compound  space group  case  functional  remark  conduction-band effective mass [m0]
GaAlPAs  P3m1  -0.5% biaxial strain in the (0001) plane  DFT-PBEsol  -  0.31
Mg2Hg3O5  Imm2, no. 44  -  DFT-PBEsol  doubtful: the gap is so narrow that the bands may be inverted  0.28
Pb2In2O5  Ima2, no. 46  -  DFT-PBE  -  0.47
CsAgO  Cmcm, no. 63  -  DFT-PBEsol  doubtful  1.05
LiBiZr2O6  P4/mmm, no. 123  -  DFT-PBE  -  0.46
BaCa2Ti3O9  Cmmm  on the lattice of BaSr2Ti3O9  DFT (r2SCAN)  -  0.63
HfWO5  I4mm, no. 107  -  DFT-PBE  -  0.46
MgZn3O4  Pmm2, no. 25  under uniaxial strain of -1.6% in the [100] direction  DFT (r2SCAN)  -  0.25
Y2GeSiO7  Cm, no. 8  uniaxially strained by +2% along [001], zero transverse strain  DFT-PBEsol  -  0.47
Cu2CaSnSe4  I-42m, no. 121  -  DFT-PBEsol  -  0.08
Ga3PAs2  P3m1, no. 156  -  rSCAN  -  0.08
LaBiAl2O6  I-42m, no. 121  -  DFT-PBEsol  -  0.30
WMoO6  P4cc, no. 103  biaxial ε_∥ = +1%, (110) plane  revPBE  -  0.23
InAlP2  R3m, no. 160  -  DFT (r2SCAN)  -  0.38
Rb2SrSnIBr5  Pmmm, no. 47  -  DFT-PBEsol  -  0.24
K2PtC2  P-3m1, no. 164  under uniaxial strain of +2% in the [11-20] direction  DFT-PBE  doubtful  0.26
Mg3CdGe2Si2N8  P1, no. 1  fixed Mg3ZnGe2Si2N8 cell  mBJ  -  0.36
LiAlSe2  R-3m  -  DFT (LDA)  -  0.41
Ba3ZnP2O  P4/mmm, no. 123  -  PBEsol+U  -  0.42
GeSi5N8  Pm, no. 6  -  DFT (r2SCAN)  -  0.45
PbMg5S3Se3  Cm, no. 8  -  MS2  -  0.96
Ca2ZrTiO6  P4/mmm, no. 123  -  PBEsol+U  doubtful  0.71
ScAlNb2O8  C222, no. 21  -  DFT-PBEsol  doubtful  0.48
Li2SiO3  Cmc21, no. 36  biaxial ε_∥ = -2.4%, (001) plane  DFT (r2SCAN)  -  0.57